First-principles data

Q: What does r2SCAN+D4 give for CuHg2AlS4 (I-4)?
A: The calculated largest energy gap near the Fermi level is 0.517 eV and the calculated HOMO-LUMO gap is 0.517 eV.

Task: estimate the HISS result for a (11-20)-oriented YZnAsO surface (R-3m) (5.9 Å film).
Answer: ionization energy 4.7 eV

Task: estimate the DFT-PBEsol result for a (101)-oriented CsCo2S2 surface (I4/mmm) (10.7 Å film).
Answer: work function φ 3.6 eV

Q: What does DFT (r2SCAN) give for a (110)-oriented Rb2NaRuF6 surface (Fm-3m) (9.0 Å film)?
A: The magnetization M is 0.1 μB per atom.